DFT results

Task: estimate the DFT-PBEsol result for RuPt (C2/m).
Answer: D(E) averaged from about 0.4 eV below to about 0.4 eV above EF 1.010 states/eV per atom

Task: estimate the DFT-PBEsol result for Ta2V3Mo (R-3m).
Answer: D(E) averaged from about 0.4 eV below to about 0.4 eV above EF 0.733 states/eV per atom

Q: What does DFT-HSE06 give for boron-site phosphorus in AlB2-type ZrB2 (P6/mmm) (sublattice concentration 1/16)?
A: The D(E) averaged from about 0.4 eV below to about 0.4 eV above EF is 0.170 states/eV per atom.

Q: What does DFT (LDA) give for Ba5Zn6 (P-6m2)?
A: The D(E) averaged from about 0.4 eV below to about 0.4 eV above EF is 0.836 states/eV per atom.